Simulation summary

Q: What does r2SCAN+rVV10 give for C22H24CuN6O10 (#2)?
A: The E above hull is 180 meV/atom, the crystal binding energy relative to isolated atoms is 4.95 eV atom⁻¹ and the calculated density is 1.68 g cm⁻³.

Task: estimate the r2SCAN+rVV10 result for Bi2PtSr6 (#189).
Answer: log-log slope of magnetic moment versus volume 0.81 and bulk modulus (K) 32.4 GPa

Q: What does DFT-r2SCAN give for AlHfZn11 (#12)?
A: The mean atomic volume is 14.6 Å³/atom.

Q: What does DFT-r2SCAN give for Sc2RuPdGa4 (Amm2)?
A: The hyperbolic window width is 0.00 eV and the average imaginary part of the interband relative permittivity (800–2500 nm) is 35.

Q: What does DFT-r2SCAN give for AgBi2Pd5 (#139)?
A: The Fermi-level DOS including spin-orbit effects is 0.41 per eV per atom.

Q: What does DFT-r2SCAN give for GaO8Se2Tl (#12)?
A: The E above hull is 0.0 meV/atom, the crystal binding energy relative to isolated atoms is 3.76 eV atom⁻¹, the calculated density is 5.09 g cm⁻³ and the energy of formation including the spin-orbit interaction is -1.014 eV atom⁻¹.

Q: What does DFT-r2SCAN give for AlCaCsF6 (#74)?
A: The density of states effective mass for electrons is 0.52 m_0, the effective DOS N_c (T = 300 K) is 9.4e+18 cm^-3, the E_CB2 − E_CB1 is 1.39 eV, the m_h is 9.0 m_0, the DOS effective mass m*_DOS (holes) is 9.9 m_0 and the effective density of states at the valence band edge at 300 K is 7.9e+20 cm^-3.

Q: What does DFT-r2SCAN give for Co2La2Mg (#65)?
A: The elastic stiffness C11 is 75.7 GPa, the elastic stiffness C12 is 30.5 GPa, the elastic stiffness C13 is 39.3 GPa, the elastic stiffness C22 is 47.9 GPa, the elastic stiffness C23 is 34.3 GPa and the elastic stiffness C33 is 77.1 GPa.

Task: estimate the DFT-r2SCAN result for AgCa2In8 (#123).
Answer: modulus of rigidity 19.7 GPa, elastic modulus 51.6 GPa, Poisson's ratio 0.31, calculated density 6.60 g cm⁻³, bulk modulus (K) 45.5 GPa and universal elastic anisotropy (A_U) 0.25

Q: What does DFT-r2SCAN give for Ni2PdZn8 (#65)?
A: The hyperbolic window width is 0.00 eV and the average imaginary part of the interband relative permittivity (800–2500 nm) is 31.

Task: estimate the r2SCAN shifted to the HSE06 gap result for BiF8NaPd2 (#97).
Answer: photon energy at which the direct absorption coefficient reaches 1 μm⁻¹ 3.37 eV, calculated absorption onset energy minus bandgap 0.16 eV, photon energy at which the direct absorption coefficient reaches 10 μm⁻¹ 4.16 eV, α at 589 nm (direct transitions only) 0.00 per μm and η_max of an ideal 0.5 μm thick solar cell (direct transitions only) 1.9 %

Q: What does r2SCAN+rVV10 give for SrTeSe2 (Pmn21)?
A: The tellurium 5s occupation number per atom is 1.9, the centroid of the occupied Te 5s PDOS (E_VBM = 0) is -10.92 eV, the tellurium 5p occupation number per atom is 3.9, the centroid of the occupied Te 5p PDOS (E_VBM = 0) is -2.85 eV, the selenium 4p occupation number per atom is 4.8 and the centroid of the occupied Se 4p PDOS (E_VBM = 0) is -2.22 eV.

Task: estimate the DFT-r2SCAN result for Ba2NpTaO6 (C2/m).
Answer: m_e* along b 0.48 m_0, electron effective mass along a direction 2° from [001] 0.59 m_0 and conduction-band effective mass 2° off the bc-plane normal 10 m_0

Q: What does DFT-r2SCAN give for SrMgBiH (P4/nmm)?
A: The VB1–VB2 splitting is 0.11 eV.

Task: estimate the DFT-r2SCAN result for B10La2O19Y (#5).
Answer: boron 2p occupation number per atom 0.6, B 2p-band center vs. E_F (occupied states) -10.06 eV, oxygen 2p occupation number per atom 4.0 and O 2p-band center vs. E_F (occupied states) -8.27 eV

Q: What does r2SCAN+rVV10 give for Ba5OSe4 (#79)?
A: The average QTAIM atomic volume of Ba is 28.4 Å3, the average QTAIM atomic volume of O is 23.0 Å3 and the average QTAIM atomic volume of Se is 41.9 Å3.